First-principles data

Crystal, Case, Theory, Remark, Result
(-111)-oriented β-ZrF4 surface, "ligand transfer F* + Ga(NMe2)3 → NMe2* + GaF(NMe2)2, which hands NMe2 to a top Zr atom (originally bonded to 6 F), 1.80 nm² surface cell", HSE06-D3(BJ)//r2SCAN+rVV10, r2SCAN+rVV10 missed its lab check on barriers; a higher saddle may lie on the way; a lower path may exist; a more strongly bound state lies off this path, "effective barrier including desorption, defined as the largest rise from any state to a later state 1.57 eV"
Ge(111) whose top-layer Ge atoms each carry one H, "etch step (*Ge)GeF3 + H(g) → *Ge• + GeHF3(g) (H• breaking the last Ge-Ge back bond), 1.25 nm² surface cell", HSE06-D3(BJ)//r2SCAN+rVV10 with a ωB97M-V cluster correction, r2SCAN+rVV10 missed its lab check on barriers; no saddle was found; semilocal DFT tends to lower or remove radicals' barriers, "effective barrier including desorption, defined as the largest rise from any state to a later state 0.30 eV"
"hydroxylated α-Al2O3(0001), with 5.1 terminal OH and 5.1 bridging OH per nm²", "reaction O-H* + InMe3 → O-InMe2* + CH4 (first ligand exchange), 1.37 nm² cell", r2SCAN+rVV10, this method missed its lab check on barriers; includes a rearrangement after desorption, "overall barrier for reaction and desorption, taken as the largest uphill energy difference from any earlier to any later state 0.53 eV"
outward diffusion of H at the stepped Ru(10-15) surface, "the most weakly bound atom of an adsorbed layer of 9.9 H atoms/nm² (10 per cell), with the others left on the surface, from its most stable site 2.15 to 4.3 Å deep to that up to 2.15 Å deep", rev-vdW-DF2, not checked against measurements, overall ΔE‡ (no ZPE correction) 0.69 eV; zero-point energy correction to the barrier 0.06 eV; kinetic prefactor (300 °C) 8.6e+12 s⁻¹
"hydroxylated monoclinic HfO2(-111), with 2.3 terminal OH, 2.3 bridging OH and 2.3 H2O per nm²", "reaction O-H* + ZrCp(NMe2)3 → O-Zr(C5H5)(NMe2)2* + HNMe2 (first ligand exchange), 1.31 nm² cell", ωB97M-V//r2SCAN+rVV10, r2SCAN+rVV10 missed its lab check on barriers; includes a rearrangement after desorption, "energetic span of the reaction path, desorption included (largest rise from any state to a later one) 0.17 eV"
outward hopping of atomic P at the Pd(111) facet, "absorbed P (up to 2.15 Å deep) to adsorbed, each in its lowest-energy site, 1.7 atoms/nm²", RPBE on rescaled rev-vdW-DF2 geometries, not checked against measurements, overall ΔE‡ (no ZPE correction) 1.23 eV
α-cristobalite SiO2(101) with 4.9 Q3 silanols (single Si-OH) per nm², "reaction O-Sb(OEt)2* + Te(SiMe3)2 → O-Sb(OEt)(Te(SiMe3))* + SiMe3(OEt) (ligand swap with a co-reactant; following O-H* + Sb(OEt)3 → O-Sb(OEt)2* + EtOH; the grafted Sb is bonded to one O of the surface), 1.63 nm² surface cell", r2SCAN+rVV10, not checked against measurements; includes a rearrangement after desorption, "energetic span of the reaction path, desorption included (largest rise from any state to a later one) 0.87 eV"
W(110) whose terrace holds 0.9 F atoms per nm², "etch step *WOF2 + *F → WOF3(g) (the W is an adatom, and takes F from the terrace), 1.13 nm² surface cell", rev-vdW-DF2//r2SCAN+rVV10, not checked against measurements; the open-shell product is less sure; the saddle may be that of another motion, "effective barrier including desorption, defined as the largest rise from any state to a later state 4.43 eV"